PBEsol predicts that Cu diffusion along the coherent interface of Al(111) with Ti-terminated TiN(111) (commensurate 1:1 interface supercell, rotated 0°, TiN strained -5.6%/-5.6%) (remark: the same calculation in r2SCAN missed its lab check; an idealized interface) has a migration barrier of the pair of substitutional Cu and a vacancy on Al sites (along [-101]) of 0.48 eV and a migration barrier of the pair of substitutional Cu and a vacancy on Al sites (along [1-21]) of 0.48 eV.
rev-vdW-DF2//r2SCAN+rVV10 predicts that the removal of one surface atom as NH3(g) on initially bare GaN(10-10) surface at HBr coverage of 4.1 nm⁻² (A = 0.99 nm² per surface cell) (remark: not checked against measurements; an upper bound) has a removal energy (at the easiest site found, with any ligands taken from the surface) of 5.58 eV.
r2SCAN+rVV10 gives the reaction Ge-O-H* + InMe3 → Ge-O-InMe2* + CH4 (next cycle's ligand exchange; following O-H* + GeCl4 → O-GeCl3* + HCl and then O-GeCl3* + H2O → O-GeCl2(OH)* + HCl and then O-GeCl2(OH)* + H2O → O-GeCl(OH)2* + HCl and then O-GeCl(OH)2* + H2O → O-Ge(OH)3* + HCl; the grafted Ge is bonded to one O of the surface) on (101) surface of α-cristobalite SiO2 with 4.9 Q³ silanols per nm² (lateral cell size 1.63 nm²) (remark: charges from the smooth valence density) a Bader charge of the reacting O atom at the transition state of -1.29 e, a Bader charge of the reacting H atom at the transition state of 0.54 e, a Bader charge of the reacting In atom at the transition state of 1.34 e and a Bader charge of the reacting C atom at the transition state of -0.39 e.
HSE06 gives a B-on-N antisite defect in zinc-blende BN (charge +3, spin 1/2, about C1 symmetry, nucleus: B with 3 N at 1.48 to 1.60 Å and 1 B at 1.67 Å, 1.67 Å from the atom with the most spin) (remark: this charge is never the stable one; the sign means little, as η is near 1) a quadrupole coupling eQVzz/h of ¹¹B of 1.74 MHz and a field-gradient asymmetry η of 0.93.
HISS predicts that an O vacancy close to the interface between Al2O3 and 4H-SiC(0001) (0.5 Å into the amorphous Al2O3 from interface 2, the C face, (000-1), of 4H-SiC against Al2O3, total charge +1, reaction: H in the O vacancy → the vacancy + H on a nearby anion) (remark: one path at one site in one model; the reactants have a lower arrangement; the products have a lower arrangement; not checked against measurements) has a reaction energy (final less initial state) of 2.02 eV.
LAK on r2SCAN geometries gives a Ga atom (bonded to 5 O; 3.28 Å from the defect) at interstitial H (charge -1; as H on metal; nearest metals Ga at 1.7 Å, Ga at 2.0 Å, In at 3.1 Å, In at 3.1 Å and In at 3.3 Å) in amorphous InGaO_x (In/Ga = 1/1) (remark: such values missed their lab check; a learned potential made the glass; usually not the lowest form at this charge) a quadrupole coupling C_Q of ⁷¹Ga of 11.0 MHz.
r2SCAN molecular dynamics predicts that one impact of a neutral 5 eV O atom on pristine (100) facet of TiN (impinging along the normal, 0.1 Å from the highest Ti atom, its line 0.10 Å from an Ti 0.2 Å down and 0.10 Å from an N 2.2 Å down, 0 K slab, depth counted downward from the host's highest atom, negative above it) (remark: the total energy wasn't well conserved; one trajectory, not a mean) has a kinetic energy of the slab (at 1.1 fs) of 0.00 eV, a kinetic energy of the slab (at 8.7 fs) of 0.14 eV, a kinetic energy of the slab (at 15.4 fs) of 0.75 eV, a kinetic energy of the slab (at 22.5 fs) of 0.70 eV, a kinetic energy of the slab (at 25.3 fs) of 2.94 eV and a kinetic energy of the slab (at 33.6 fs) of 1.89 eV.
PBEsol predicts that the band of the umbrella of CH3 bonded to Al (one mode per cell) at the reacting site before the step O-AlMe(OiPr)* + H2O → O-Al(OH)(OiPr)* + CH4 (earlier: AlMe2(OiPr) monomer binds at O-H and loses Me as CH4) on amorphous InGaZnO4 slab bearing 6.9 OH per square nanometer of surface (A_cell = 1.2 nm²) (remark: such values missed their lab check in r2SCAN+rVV10; one small patch, and a learned potential made the glass) has a harmonic wavenumber of 1155 cm-1.
r2SCAN+rVV10 gives a single F adatom on bare MgO(100) (remark: not checked against measurements) an adsorption energy from the free atom (negative if bound) of -2.135 eV.
HSE06 on r2SCAN geometries gives an O atom (bonded to 2 In and 2 Zn; 3.75 Å from the defect) at interstitial H (charge -1; as a hydroxyl; nearest metals Zn at 2.2 Å, In at 2.3 Å, In at 2.4 Å, In at 2.6 Å and Zn at 2.7 Å) in amorphous In-Zn oxide (In:Zn = 2:1) (remark: such values missed their lab check; a learned potential made the glass; it may ionize in a larger cell; metals trap two of the electrons, and in HSE06 such forms are almost never as stable as charge +1; includes a lasting rearrangement of the glass) a quadrupole coupling C_Q of ¹⁷O of 6.31 MHz.
r2SCAN+rVV10 gives CH4/a-HfO2, clean amorphous surface (not dissociated, surface concentration 0.84E14 cm-2) (remark: one small patch, and a learned potential made the glass) a deformation energy of the surface of 0.05 eV, a deformation energy of the adsorbate of 0.04 eV, an interaction energy of the deformed adsorbate and surface of -0.55 eV, a nonlocal dispersion term of the adsorption energy of -0.16 eV, a zero-point energy change on adsorption of 0.05 eV and a highest harmonic wavenumber of the adsorbate of 3186 cm-1.
HSE06 on r2SCAN geometries gives an O atom (bonded to 4 Zn at 1.94 to 1.97 Å) in amorphous GaZnO_x (Ga/Zn = 1/5) (quenched sample no. 3, free of defects) (remark: such values missed their lab check; a learned potential made the glass) a quadrupole coupling C_Q of ¹⁷O of 1.77 MHz.
HSE06+D3(BJ) predicts that a V_S–Cl pair near the amorphous Al2O3/1L MoS2 heterointerface (distance to interface 1 = 1.5 Å, in 1L-MoS2) (remark: one site in one model) has a net spin moment (charge state +1) of 0.00 μB, a length of the Cl atom's shortest bond, to Mo (charge state +1) of 2.452 Å and an intrinsic atomic orbital (IAO) charge of the Cl atom (charge state +1) of -0.06 e.
rev-vdW-DF2 gives CH3CH2I adsorbed on Ir(111) precovered with 1.9 (EtCp) per nm² (1.61 nm² cell) (remark: this method missed its lab check on clean surfaces) an adsorption energy (negative if bound) of -0.93 eV.
r²SCAN predicts that an O atom (bonded to 1 In, 1 Ga and 2 Zn; 3.23 Å from the defect) at an O vacancy holding one H (charge -1; as H on metal; the missing O was bonded to 1 In and 2 Zn; nearest metals Zn at 1.7 Å, Zn at 1.9 Å, In at 2.3 Å, Ga at 3.3 Å and Ga at 3.7 Å) in amorphous indium gallium zinc oxide with an atomic ratio of In:Ga:Zn = 1:2:1 (remark: not checked against measurements; a learned potential made the glass; metals trap two of the electrons, and in HSE06 such forms are almost never as stable as charge +1; without the cell's charged background, about 0.2 eV higher per unit of positive charge; with the core hole its sign may differ) has an initial-state O 1s binding-energy shift (relative to its element's mean in the defect-free film) of 0.21 eV and an initial-state O 1s binding-energy shift (relative to the same atom without the defect) of 0.02 eV.
r²SCAN gives a Ga atom (bonded to 5 O; 2.72 Å from the defect) at an O vacancy with one H 2.1 Å away (charge -1; as H on metal; the missing O was bonded to 2 Ga and 1 Zn; the metals nearest to the vacant site are Ga at 1.6 Å, Zn at 1.9 Å, Ga at 1.9 Å, Ga at 2.7 Å and Zn at 3.4 Å) in amorphous indium gallium zinc oxide with an atomic ratio of In:Ga:Zn = 2:1:1 (remark: such values missed their lab check; a learned potential made the glass; it may ionize in a larger cell; metals trap two of the electrons, and in HSE06 such forms are almost never as stable as charge +1) a quadrupole coupling C_Q of ⁷¹Ga of 9.1 MHz and a field-gradient asymmetry η of 0.72.
LAK on r2SCAN geometries gives an O atom (bonded to 1 Ga and 2 Zn; to 1 Ga and 3 Zn without the defect; 3.63 Å from the defect) at interstitial H (charge -1; as a hydroxyl; nearest metals Zn at 2.5 Å, Ga at 2.5 Å, Zn at 2.5 Å, Ga at 2.6 Å and Ga at 3.0 Å) in amorphous GaZnO_x (Ga/Zn = 1/1) (remark: such values missed their lab check; a learned potential made the glass; metals trap two of the electrons; includes a lasting rearrangement of the glass; the sign means little, as η is near 1) a quadrupole coupling C_Q of ¹⁷O of -3.10 MHz.
r2SCAN on r2SCAN+rVV10 geometries predicts that an N atom (bonded to H and 2 C; donating an H bond to O) of intact adsorbed pyrrole on clean anatase TiO2(101) surface (adsorption density 0.86 nm⁻²) has a Bader charge of N (ground state) of -1.37 e, a Bader charge of N (with the core hole, counting its charge) of -1.26 e and an adsorbate's gain of Bader electrons with the core hole (which overstates the charge transfer) of 0.13.
HISS gives interstitial H near the Al2O3/Si(001) interface (0.2 Å into the amorphous Al2O3 from interface 1, the upper (001) face of Si against Al2O3, bonded to 1 O at charge +1, bonded to 1 Si at charge -1, Fermi level at the VBM of Si, against H2 molecules) (remark: one site in one model; its rebonding leaves an atom further out short of a bond; not checked against measurements) a formation energy (charge 0) of 0.66 eV.
HSE06 on r2SCAN geometries predicts that an O atom (bonded to 1 Ga and 3 Zn; 2.50 Å from the defect) at interstitial H (charge -1; as a hydroxyl; nearest metals Zn at 2.6 Å, Zn at 2.6 Å, In at 2.6 Å, In at 2.6 Å and Ga at 2.7 Å) in amorphous In-Ga-Zn oxide (In:Ga:Zn = 5:1:3) (remark: such values missed their lab check; a learned potential made the glass; metals trap two of the electrons, and in HSE06 such forms are almost never as stable as charge +1; includes a lasting rearrangement of the glass) has a quadrupole coupling C_Q of ¹⁷O of 3.31 MHz.
r²SCAN predicts that Al2Pt (Fm-3m, cubic) (CaF2-type, under pure shear stress on (111) along [-1-12]) (remark: not checked against measurements; in r2SCAN an instability sets in before the peak) has an engineering shear strain at the peak stress of 11.8 %.
RPBE//r2SCAN+rVV10 gives the removal of one surface atom as LaF3(g) on F-substituted hexagonal La2O3(0001), initially bare, with 5.8 O per nm² each swapped for 2 F (A = 1.20 nm² per surface cell) (remark: not checked against measurements; a rebuilt layer, which a real surface needn't reach; an upper bound; the slab may be too thin) a removal energy (at the easiest site found, with any ligands taken from the surface) of 4.85 eV.
ωB97M-V/SMD//B3LYP-D4 predicts that the third transition state of the Sn-O bond rupture mechanism in the wet etching of SnO2 by aqueous HF2⁻ (cluster model Sn(OH)2F-OSn(OH)3) (3 further explicit waters, etchant at 1 mol/L, a path on which the metal first binds the new group; at this point: Sn-O forms and Sn-O breaks) has a Sn-O Wiberg bond order (bond to the leaving group) of 0.19, an intrinsic atomic orbital charge on the central Sn of 2.02 e, an intrinsic atomic orbital charge on the leaving O of -0.87 e and a Sn-O Wiberg bond order (forming bond) of 0.18.
r2SCAN-D4/SMD//B3LYP-D4 gives H3O⁺-assisted hydrolysis of Si(OH)3–N(CH3)SiH3 (a cluster mimicking SiCN) at the Si–N bond in water (microsolvated by 3 extra waters, 1 mol/L etchant, associative route) (remark: this method missed its lab check; ωB97M-V's Si-N barriers are far below those from measured etch rates) a Gibbs energy barrier at 25 °C (largest rise from the reactants or any minimum reached first) of 30.5 kJ/mol and a log10 of the Eyring rate per bond in s⁻¹ (25 °C, 1 mol/L of etchant) of 7.5.